Calculated properties

With rev-vdW-DF2 on r2SCAN+rVV10 geometries, we obtain for one He atom in Y2O3 with an amorphous structure (remark: not checked against measurements; a learned potential made the glass; in some cells counted from a lower form of the glass) a median lowest-site insertion energy E_ins (5 cells, free-gas reference, negative = bound) of 0.28 eV. Calculations on Rh on Zr's site in monoclinic ZrO2 (P21/c) (charge +2, spin 3/2, about C1 symmetry, nucleus: O with 1 Rh at 1.91 Å and 2 Zr at 2.11 to 2.19 Å, 1.91 Å from the atom with the most spin, mean of 2 alike) with DFT-HSE06 (remark: a lower, rearranged state exists) yield an isotropic part of the ¹⁷O hyperfine tensor of -3.76 MHz, a ¹⁷O anisotropic hfi parameter (A∥ − a)/2 of -6.80 MHz, an e²qQ/h for ¹⁷O of -6.48 MHz, an asymmetry parameter of the electric-field-gradient (EFG) tensor of 0.21, a N↑ − N↓ in the atom's Voronoi cell of 0.103 electrons and a net s-electron spin within the atom's projector augmented-wave sphere of 0.002 electrons. Calculations on a Zr_Si center in silicon carbodiimide nitride (Aea2) (μ_Zr − μ_Zr(elemental) = -4.49 eV, μ_Si − μ_Si(elemental) = -2.98 eV) with r2SCAN with HSE06 band edges (remark: the host itself is unstable; the chemical potentials are unsure; not converged with the cell's size; not checked against measurements) yield a defect formation energy at the valence band maximum (q = 0) of 1.53 eV, a defect formation energy at the valence band maximum (q = -1) of 6.14 eV, a defect formation energy at the valence band maximum (q = -2) of 10.74 eV and a defect formation energy at mid-gap of 1.53 eV. Calculations on beryllium interstitial migration in tungsten mononitride (Pm-3m) with optB86b-vdW on r2SCAN geometries (remark: not checked against measurements) yield a 3D migration barrier of 5.90 eV and a formation energy of the highest transition state for Be migration, referenced to bulk Be of 4.89 eV.